First-principles data

amorphous SiO2 with 4.1×10¹⁴ OH/cm², reaction O-H* + HfCl4 → O-HfCl3* + HCl at a full inhibitor layer of 2,2,6,6-tetramethyl-3,5-heptanedione (enol) (bound by Hthd + OH* → C11H19O2* + H2O; 1.4 per nm²), less one molecule per cell,, 1.45 nm² supercell by rev-vdW-DF2//r²SCAN+rVV10 (remark: not checked against measurements; one patch of a glass that a learned potential made; the slab has a lower form) → transition-state energy (relative to the separated reactants) -0.78 eV, activation barrier (from the adsorbed state) 0.42 eV, shift of the transition-state energy by the inhibitor (inhibited less uninhibited surface, each at its best site) -0.31 eV, reaction energy (from the separated reactants to the adsorbed products) -0.87 eV, reaction energy (from the separated reactants to the separated products) -0.53 eV